Computed values

| compound | system | theory | remark | result |
|---|---|---|---|---|
| wurtzite gallium nitride | Si-vacancy pair (Si$_{\mathrm{Ga}}$–v$_{\mathrm{Ga}}$), net spin 2 μB at charge 0 and 1 μB at charge -1 | DD-r2SCAN | the spin is unsure; such values missed their lab check | FWHM at 0 K of the luminescence from electron capture by a centre of charge 0 0.40 eV; PL FWHM (0 K, hole capture, initial charge -1) 0.35 eV |
| amorphous In-Zn oxide (In:Zn = 5:1) | O atom (bonded to 3 In; 3.26 Å from the defect) at an O vacancy holding one H (charge +1; as H on metal; the missing O was bonded to 3 In; nearest metals In at 2.0 Å, In at 2.3 Å, In at 2.3 Å, Zn at 3.0 Å and In at 3.4 Å) | r2SCAN | not checked against measurements; a learned potential made the glass; without the cell's charged background, about 0.2 eV higher per unit of positive charge; with the core hole its sign may differ | initial-state ΔBE(O 1s) vs. the O mean in the defect-free film -0.46 eV; O 1s binding energy shift in the initial-state approximation, relative to the same atom without the defect 0.20 eV |
| regular Si-Si bond with added OH near the interface of Si4O5N2 on Si(001) | 1.0 Å into the Si from interface 1 | r2SCAN | one site in one model; a lower structure may be missing; the defect moves or rebonds away from this site; not checked against measurements | E$_{bind}$ (gas-phase OH radical reference, >0 = bound), E$_F$ = E$_{CBM}$ of Si 3.73 eV |
| Zr at the Rh(111)/α-quartz SiO$_2$(0001) coincidence interface with O-terminated SiO$_2$ | substituting for Rh 1.4 Å from the interface plane, towards the SiO2, one solute atom per 0.81 nm², matched at 13:4 surface cells, rotated by 13.9°, SiO2 strained by -1.5% and -1.5% | r2SCAN | not checked against measurements; an idealized interface, with no sites tried inside the SiO2 | energy of the segregated solute minus that of the solute on a substitutional site in bulk Rh -3.61 eV |